When SrMg₂PtSi (I4mm) is calculated with PBEsol, the cell volume per atom is 22 Å3/atom.
When a neutral Cu-on-Au antisite (11-fold site) in Au4AgCu2 (Pbam) (28-atom cell, from the pure elements) is calculated with MACE-MPA-0 (machine-learned potential), the defect formation enthalpy ΔHf is 0.3 eV.
When MgCd₂SSe₂ (Imm2) is calculated with HSE06, the enthalpy of formation is -1.0 eV per atom.
We ran PBEsol on YMn₂Ge₂ (Fmmm) and found that its cell volume per atom is 16 Å3/atom.
We ran PBEsol on the neutral Y self-interstitial (Yᵢ) in Y₃Pd₁₂Bi (P4/mmm) (32-atom cell) and found that its density of states within about 0.4 eV of the Fermi energy is 0.327 states/eV per atom.
We ran optPBE-vdW on the (010) ordered In₀.₆Ga₀.₄P₀.₂As₀.₈ surface (Cm) (6.2 Å film) and found that its CBM depth below vacuum is 4.7 eV.
We ran r2SCAN+rVV10 on the (110) RhCo₄Al₅ surface (P4/mmm) (8.1 Å film) and found that its work function φ is 5.0 eV.
We ran PET-OMat-S (machine-learned potential) on Fe₂Ir₃Zn (P4/mmm) and found that its bulk elastic modulus is 177 GPa.